Calculated properties

bare molybdenum(110), dicarbonyl(methylcyclopentadienyl)(nitrosyl)molybdenum adsorbed, 1.12 nm² cell; r2SCAN+rVV10 (remark: a bond of the adsorbed molecule is much longer than in the gas); shortest distance from the molecule's Mo to the surface's Mo: 2.80 Å